Calculated properties

Compound  Space group  Case  Functional  Remark  Result
titanium diboride (TiB₂)  P6/mmm  diffusion of interstitial Mg  optB86b-vdW on r2SCAN geometries  not checked against measurements; may not be converged with the cell's size  highest saddle-point energy along the Mg diffusion path relative to bulk Mg 12.12 eV
Nb  Im-3m  Li migration by the interstitial mechanism  PBEsol on r2SCAN geometries  not checked against measurements  highest saddle-point energy along the Li diffusion path relative to bulk Li 3.59 eV
tantalum (Ta)  Im3̄m  diffusion of interstitial Cr  RPBE on r2SCAN geometries  not checked against measurements  highest saddle-point energy along the Cr diffusion path relative to bulk Cr 3.81 eV
titanium (Ti)  P6₃/mmc  diffusion of interstitial Ni  RPBE on r2SCAN geometries  not checked against measurements  highest saddle-point energy along the Ni diffusion path relative to bulk Ni 1.32 eV
molybdenum disilicide (MoSi₂)  I4/mmm  diffusion of interstitial vanadium  optB86b-vdW on r2SCAN geometries  not checked against measurements; may not be converged with the cell's size  highest saddle-point energy along the V diffusion path relative to bulk V 6.37 eV